First-principles data

Ba3Mg3Au6Zn2Cd (C2) was studied in DFT-LDA (remark: doubtful: it includes the strain energy of another functional's geometry), where its ΔH_f equals -0.50 eV atom⁻¹.
Hf6In2N (Fm-3m) was studied in PET-OMat-S (machine-learned potential), where its ΔH_f equals -0.50 eV atom⁻¹.
Within r2SCAN meta-GGA, SrCaSnO4 (Cmcm) is found to have a ΔH_f of -2.63 eV atom⁻¹.
WB4 (Immm) was studied in DFT (PBEsol), where its ΔH_f equals -0.16 eV atom⁻¹.